First-principles data

Y2Al3 (Fdd2) was studied in r²SCAN, from the Fermi surface, where its mean plasma frequency equals 2.67 eV.

D022 TiAl3 (I4/mmm) was studied in r²SCAN, from the Fermi surface, where its mean plasma frequency equals 4.41 eV.

Within r²SCAN, from the Fermi surface, ScTi2N2 (Immm) is found to have a mean plasma frequency of 3.96 eV.

YAl3Ge3 (R-3) was studied in r²SCAN, from the Fermi surface, where its mean plasma frequency equals 1.62 eV.

Within r²SCAN, from the Fermi surface, B2 ZrRu is found to have a mean plasma frequency of 4.84 eV.

Zr2Co2Zn (P4/mbm) was studied in r²SCAN+rVV10, from the Fermi surface, where its mean plasma frequency equals 2.61 eV.

orthorhombic Ti3Sn was studied in r²SCAN, from the Fermi surface, where its mean plasma frequency equals 1.58 eV.

Sr2NbO4 (I4/mmm) was studied in r²SCAN, from the Fermi surface, where its mean plasma frequency equals 2.95 eV.

Within r²SCAN, from the Fermi surface, Ti2VPd (P4/mmm) is found to have a mean plasma frequency of 2.93 eV.

ordered Mg0.5Cd0.5Ag (Fm-3m) was studied in r²SCAN, from the Fermi surface, where its mean plasma frequency equals 8.73 eV.

Within r²SCAN, from the Fermi surface, ZrNbP (Pnma) is found to have a mean plasma frequency of 3.23 eV.

Within r²SCAN, from the Fermi surface, Ti2Si (I4/mcm) is found to have a mean plasma frequency of 3.07 eV.